Computed values

Crystal; System; Theory; Remark; Result
amorphous In-Ga-Zn oxide (In:Ga:Zn = 1:2:1); "O atom (bonded to 1 In and 2 Ga; 3.83 Å from the defect) at an O vacancy holding one H (charge -1; as H on metal; the missing O was bonded to 2 In and 1 Ga; nearest metals Ga at 1.6 Å, In at 1.9 Å, In at 2.3 Å, In at 3.2 Å and Zn at 3.3 Å)"; HSE06 on r2SCAN geometries; "such values missed their lab check; a learned potential made the glass; metals trap two of the electrons, and in HSE06 such forms are almost never as stable as charge +1"; C_Q (e²qQ/h) of ¹⁷O 5.98 MHz
amorphous InGaZnO4 (a-InGaZnO4); "O atom (bonded to 3 In and 1 Ga; 3.81 Å from the defect) at an O vacancy holding one H (charge -1; as H on metal; the missing O was bonded to 1 In and 3 Zn; nearest metals In at 1.4 Å, Zn at 2.2 Å, Zn at 2.4 Å, Zn at 3.0 Å and In at 3.2 Å)"; LAK on r2SCAN geometries; "such values missed their lab check; a learned potential made the glass; metals trap two of the electrons, and in HSE06 such forms are almost never as stable as charge +1; includes a lasting rearrangement of the glass"; C_Q (e²qQ/h) of ¹⁷O -1.46 MHz
amorphous In-Ga-Zn oxide (In:Ga:Zn = 4:2:3); "O atom (bonded to 3 In and 1 Zn; 3.19 Å from the defect) at interstitial H (charge +1; as a hydroxyl; nearest metals Ga at 2.5 Å, In at 2.5 Å, In at 2.6 Å, Ga at 2.7 Å and In at 2.8 Å)"; HSE06 on r2SCAN geometries; "such values missed their lab check; a learned potential made the glass"; C_Q (e²qQ/h) of ¹⁷O 2.90 MHz
amorphous In2O3 (a-In2O3); O atom (bonded to 4 In at 2.20 to 2.30 Å), pristine structure from quench run 3; r2SCAN with semicore states; "such values missed their lab check; a learned potential made the glass"; C_Q (e²qQ/h) of ¹⁷O 3.48 MHz
a-InGaZnO (In:Ga:Zn = 1:3:2); O atom (bonded to 1 In, 1 Ga and 2 Zn at 1.98 to 2.07 Å), pristine structure from quench run 7; r²SCAN; "such values missed their lab check; a learned potential made the glass; the sign means little, as η is near 1"; "C_Q (e²qQ/h) of ¹⁷O -1.83 MHz; quadrupolar asymmetry parameter η_Q 1"
amorphous oxide of In and Ga in the atomic ratio 1:1; O atom (bonded to 2 In and 1 Ga at 1.83 to 2.17 Å), pristine structure from quench run 3; HSE06 on r2SCAN geometries; "such values missed their lab check; a learned potential made the glass"; C_Q (e²qQ/h) of ¹⁷O 5.06 MHz
a-InGaZnO (In:Ga:Zn = 1:1:4); O atom (bonded to 2 In and 2 Zn at 2.03 to 2.18 Å), pristine structure from quench run 2; r²SCAN; "such values missed their lab check; a learned potential made the glass"; "C_Q (e²qQ/h) of ¹⁷O -2.14 MHz; quadrupolar asymmetry parameter η_Q 0.52"
amorphous oxide of In and Zn in the atomic ratio 1:1; O atom (bonded to 2 In and 1 Zn at 1.98 to 2.16 Å), pristine structure from quench run 2; r2SCAN with semicore states; "such values missed their lab check; a learned potential made the glass"; C_Q (e²qQ/h) of ¹⁷O 3.81 MHz
amorphous In-Ga-Zn oxide (In:Ga:Zn = 5:1:3); "O atom (bonded to 2 In, 1 Ga and 1 Zn; 3.53 Å from the defect) at an O vacancy (charge +2; the missing O was bonded to 4 In; nearest metals In at 2.1 Å, In at 2.4 Å, In at 2.5 Å, In at 2.6 Å and Zn at 3.7 Å)"; HSE06 on r2SCAN geometries; "such values missed their lab check; a learned potential made the glass"; C_Q (e²qQ/h) of ¹⁷O 2.43 MHz
a-InGaZnO (In:Ga:Zn = 1:1:2); "O atom (bonded to 2 In and 2 Zn; 3.20 Å from the defect) at interstitial H (charge +1; as a hydroxyl; nearest metals Zn at 2.5 Å, Zn at 2.6 Å, Zn at 2.6 Å, Zn at 2.9 Å and Zn at 3.0 Å)"; HSE06 on r2SCAN geometries; "such values missed their lab check; a learned potential made the glass; includes a lasting rearrangement of the glass"; C_Q (e²qQ/h) of ¹⁷O 2.62 MHz
amorphous In-Ga oxide (In:Ga = 1:2); O atom (bonded to 1 In and 2 Ga at 1.81 to 2.17 Å), defect-free, quenched sample 2; r2SCAN with semicore states; "such values missed their lab check; a learned potential made the glass"; C_Q (e²qQ/h) of ¹⁷O 5.74 MHz
a-InGaZnO (In:Ga:Zn = 3:1:1); "O atom (bonded to 3 In and 1 Ga; 2.05 Å from the defect) at an O vacancy holding two H (charge +2; as one H on metal and a hydroxyl; the missing O was bonded to 2 In and 2 Zn; nearest metals In at 2.0 Å, Zn at 2.2 Å, In at 2.4 Å, Zn at 2.7 Å and Zn at 3.1 Å)"; HSE06 on r2SCAN geometries; "such values missed their lab check; a learned potential made the glass"; C_Q (e²qQ/h) of ¹⁷O 3.05 MHz